DFT results

According to HSE06, the N(S) defect (site 3 of 4) in Ti2Sn2S5Se3 [No. 8] (1 in 10) (remark: doubtful: it includes the strain energy of another functional's geometry) has a substitutional energy of 2.38 eV.

At the r²SCAN+SOC level, the In(Hg) defect in HgZnSe2 [No. 122] (1 in 10) shows a substitutional energy of -0.16 eV.

At the HSE06 level, the I(Te) defect in Na3TeH [No. 194] (1 in 6) (remark: doubtful: it includes the strain energy of another functional's geometry) shows a substitutional energy of 1.43 eV.

At the r²SCAN+SOC level, the Hg(Ga) defect (site 1 of 3) in Sr2Au3CuGa4 [No. 21] (1 in 12) (remark: doubtful: it includes the strain energy of another functional's geometry) shows a substitutional energy of 0.43 eV.

At the SOGGA level, the S(As) defect (site 2 of 2) in Ga7PAs2Sb4 [No. 8] (1 in 6) (remark: doubtful: it includes the strain energy of another functional's geometry) shows a substitutional energy of 0.03 eV.

According to r²SCAN, Cu substituting for Ag in Ca2AgAl7 [P-4m2] (1 in 4) has a substitutional energy of 0.08 eV.

At the rVV10 level, the S(Cl) defect (site 4 of 4) in W2NCl8 [No. 2] (1 in 24) shows a substitutional energy of 0.99 eV.

At the r²SCAN level, the Mn(Ge) defect (site 2 of 2) in germanium(IV) nitride [No. 159] (1 in 12) shows a substitutional energy of 0.95 eV.